## NpSi2 in C2/c, +1% biaxial strain in the (010) plane
DFT (PBEsol) results
maximum distance from Np to its first-shell neighbors: 3.079 angstrom
strain perpendicular to the (010) plane: -0.354 %